Calculated properties

formula; space group; system; functional; result
Sc2SnP; R-3m; -; HISS; lowest optical phonon at the zone centre (negative if imaginary) 108.5 cm⁻¹
wurtzite GaP; -; (10-10) plane strained biaxially by -1.5%; DFT-PBEsol; "energy relative to the unstrained cell 5.379 meV/atom; mean in-plane stress, positive in tension -2.911 GPa"